Computed values

Task: estimate the rSCAN result for a (110)-oriented Cs2F6NaSc surface in Fm-3m (6.1-Å-thick slab).
Answer: ionisation energy 8.10 eV